First-principles data

CaMn(C3H2O4)2·4H2O (space group C2/c) was studied in r2SCAN+U+rVV10, where its formation energy equals -1.22 eV/atom.

Within r2SCANh, HgMgO24S6Sn2 (space group R3) is found to have a formation energy of -1.54 eV/atom.

Within r2SCAN, C3OTi4 (space group R-3m) is found to have a formation energy of -1.47 eV/atom.

Within r2SCAN, LiO8Ta3 (space group C2/c) is found to have a formation energy of -3.04 eV/atom.